First-principles data

| compound | symmetry | system | method | surface energy [J/m²] |
|---|---|---|---|---|
| fluorite-type PtSn2 | Fm-3m | (110) surface | r2SCAN meta-GGA | 0.7 |